## bare Si(100), with buckled dimers (p(2×2)), reaction TaCl5 → TaCl4* + Cl* (dissociative adsorption), 1.18 nm² cell
r2SCAN+rVV10 results
length of the new Ta-Si bond in the product: 2.54 Å
length of the new Cl-Si bond in the product: 2.08 Å